Computed values

A surface Ni atom (bonded to 9 Ni, and to O of the adsorbate; 0.1 Å above the adsorbate-free surface's top heavy atom; one of 2 alike) beside the adsorbed product of the step MoO2Cl2 → MoO2Cl* + Cl* on bare Ni(111) (coverage 1.20 per nm²) was studied in r2SCAN ΔSCF on r2SCAN+rVV10 geometries (remark: its lab check passed, but had no case like this; the product may have lower forms; about the mean of a spin-split line), where its core-level Ni 2p3/2 binding-energy shift (relative to the substrate's own line) equals -0.04 eV, its initial-state part of the Ni 2p3/2 shift (relative to the substrate's own line) equals -0.14 eV and its final-state (screening) part of the Ni 2p3/2 shift (relative to the substrate's own line) equals 0.10 eV.